formula & symmetry & system & theory & remark & defect formation enthalpy ΔH_f [eV] \\
\hline
face-centered cubic cobalt & - & neutral N interstitial, 27-atom supercell, referenced to the pure elements & PET-OMat-S (machine-learned potential) & - & 0.28 \\
MgCdZn4O6 & R3 & neutral Cu interstitial, 24-atom supercell, referenced to the pure elements & MACE-MPA-0 (machine-learned potential) & - & 3.46 \\
LiGaS2 & R3m & neutral Ga interstitial, 28-atom cell, from the pure elements & MACE-MPA-0 (machine-learned potential) & - & 0.95 \\
HfSiC2 & P63mc & neutral H interstitial, under +0.8% of biaxial strain in the (0001) plane (on the ordered crystal's own axes), 32-atom cell, from the pure elements & LDA & doubtful: it includes the strain energy of another functional's geometry & 0.55 \\